With r2SCAN, we obtain for Hf2Nb2CN (space group P3m1, #156) a ΔE_f of -0.9 eV/atom. With optB88-vdW, we obtain for W3TaS6Se2 (space group P3m1) (remark: doubtful: it includes the strain energy of another functional's geometry) a ΔE_f of -0.9 eV/atom. Calculations on Tl2HfCl4Br2 (space group C2/m, #12) with HSE06 yield a ΔE_f of -1.6 eV/atom. Calculations on LiPbCoH6 (space group P3m1, #156) with r2SCAN yield a ΔE_f of 0.0 eV/atom. Calculations on C4H9AsO4S (space group Pc, #7) with rVV10 yield a ΔE_f of -0.5 eV/atom. With r2SCAN, we obtain for Au2NiSn (space group P4/mmm, #123) a ΔE_f of 0.1 eV/atom. Calculations on TlAlPAs (space group I41md, #109) with PBEsol+D3 yield a ΔE_f of 0.0 eV/atom. With SevenNet-l3i5 (machine-learned potential), we obtain for Co4PtSi5 (space group P4/m, #83) a ΔE_f of -0.4 eV/atom.